Simulation summary

Cd$_2$TlRb$_2$F$_7$ (I4/mmm, no. 139) by DFT (r2SCAN) => mean electron mass 0.63 electron masses